DFT results

Compound, Symmetry, Functional, Remark, Excess enthalpy over a mechanical mixture of Ama2 LaAuO3 and Ama2 LaAgO3 [meV per atom]
monoclinic La2AgAuO6, Pm, HSE06, doubtful: it includes the strain energy of another functional's geometry, -1.797